crystal  symmetry  system  method  workfunction [eV]
Ti2ZnZr3  -  (110) film, ≈9 Å thick, Ti → Mn substitution at the outermost Ti sites  PBEsol  3.5
Ga3In  I4/mmm  (100) facet, 10.2 Å thick film  r2SCAN  4.2
Co2NiGa3  P4/mmm  (110) surface, 5.9 Å film  HSE06  4.8
C2N2Ti3V  Cm  (010) facet, 4.5 Å thick film  r2SCAN  3.7
Ni3GeSi2  -  (001) film, about 8 Å thick ({101} on the underlying tetragonal axes), with Pt for the outermost Ni  optB88-vdW  5.1
C2GeHf4Si  P-6m2  (11-20) facet, 8.1 Å thick film  rMS-RPBEl  3.2
HfTiTa2Ge2  I4mm  (100) surface, 5.7 Å film  PBEsol  4.1
Al3NbPd2  P4/mmm  (101) facet, 14.1 Å thick film  MS-PBEl  4.3